Simulation summary

| Formula | Case | Functional | Remark | Common logarithm of the rate coefficient in s⁻¹ for reaction from the adsorbed state at T = 100 °C | Common logarithm of the rate coefficient in s⁻¹ for reaction from the adsorbed state at T = 200 °C | Common logarithm of the rate coefficient in s⁻¹ for reaction from the adsorbed state at T = 300 °C | Common logarithm of the rate coefficient in s⁻¹ for reaction from the adsorbed state at T = 400 °C |
|---|---|---|---|---|---|---|---|
| α-cristobalite SiO2(101) with 4.9 single silanols per nm² | reaction O-H* + AlBr3 → O-AlBr2* + HBr (first ligand exchange), 1.63 nm² cell | transition-state theory on HSE06-D3(BJ)//r²SCAN+rVV10 with a ωB97M-V cluster correction | r2SCAN+rVV10 missed its lab check on barriers; a lower path may exist; this method's largest rise lies between other states | 3.6 | 5.3 | 6.5 | 7.3 |